Simulation summary

formula; space group; method; energy difference ΔE with respect to the P63 ordered configuration [meV per atom]
SnSiO4; P321; HSE06; 8.478